Simulation summary

r2SCAN+rVV10 predicts that Re_2 adsorbed on a 2D h-BN monolayer (minimum-energy piled-up or vertical arrangement) has a shortest Re-Re bond length in the cluster of 2.13 Å, a min. distance to a surface nitrogen atom of 2.28 Å, a net Bader charge of the cluster of 0.25 e, a net Hirshfeld spin moment of the cluster of 1.9 Bohr magnetons and a cluster–support adhesion energy, E_adh (gas-phase cluster fixed in the adsorbed geometry as reference, positive for binding) of 1.06 eV.
DFT-HSE06 predicts that the Y–Li complex (Y(Hf)–Li(i)) in monoclinic HfO2 [P2_1/c] (charge +1, spin 1/2, about C1 symmetry, nucleus: O with 3 Hf at 2.04 to 2.18 Å, 2.65 Å from the atom with the most spin) (remark: a lower, rearranged state exists) has an oxygen-17 hyperfine interaction tensor eigenvalue closest to zero of 1.03 MHz, an oxygen-17 hyperfine interaction tensor eigenvalue with the middle absolute value of 1.57 MHz, a ¹⁷O A-tensor eigenvalue of largest magnitude of -46.9 MHz and a core-polarization contribution to the ¹⁷O isotropic hyperfine coupling constant of 13.6 MHz.
harmonic transition-state theory on r2SCAN+rVV10//rev-vdW-DF2 predicts that the reaction Rh(EtCp)* + O* → Rh(cyclo[C(CHCH3)CHCHCHCH])* + OH* on Rh(100) (remark: the same calculation in rev-vdW-DF2 missed its lab check on barriers; an adsorbate's ring lies on the surface, and has nearly left its metal; the barrier may be too low, as DFT didn't follow the whole path) has a log₁₀(k_−1/s⁻¹), reverse step, per site with θ = 1 for each reacting adsorbate, T = 300 °C of -1.3.
RPBE//rev-vdW-DF2 predicts that SiH2Cl2* ⟶ SiH2Cl* + Cl* on a 17.7 nm⁻² Pt-precovered, Si-terminated PtSi(011) surface (b < a < c) (surface cell area 1.58 nm²) (remark: not checked against measurements; an adsorbed state may be short-lived; it may split as it lands) has a reaction energy relative to isolated adsorbed species, without coadsorbate interactions of -0.77 eV.
rev-vdW-DF2 gives solid Zn2(C6H19N4Si)2(hmds)2 (C6H19N4Si has SMILES CN(C)[Si]([NH-])(N(C)C)N(C)C) (crystal of discrete molecules packed in P21/c, 2 f.u. in the primitive cell) a mass density of 1.292 g/cm3 and a unit-cell length along the unique axis of 21.672 Å.
DFT-r2SCAN gives Li interstitial near the amorphous Al2O3/amorphous InGaZn4O7 interface (1.3 Å into the amorphous Al2O3 from interface 1, bonded to 4 O at charge +1) (remark: one site in one model; shallow levels aren't counted) a charge state stable throughout the band gap of amorphous InGaZn4O7 of 1 e.
HSE06 on r2SCAN geometries predicts that the recoil ejection of Si from the surface of β-Si3N4(0001) (clean, reconstructed surface) (PKA: Si with 3 Si–N bonds to the surface, depth from topmost atom: 0.66 Å, direction: outward normal, cell: 1.50 nm², temperature: 0 K) (remark: not checked against measurements) has an unrelaxed removal energy of neutral Si (all atoms fixed) of 13.29 eV.
LAK on r2SCAN geometries predicts that an O atom (bonded to 2 Ga and 1 Zn at 1.84 to 1.99 Å) (the higher in coupling of 2 such) in amorphous gallium-zinc oxide (1:1 Ga:Zn) (non-defective cell, melt-quench realization 6) (remark: such values missed their lab check; a learned potential made the glass) has an oxygen-17 quadrupolar coupling C_Q of 4.93 MHz.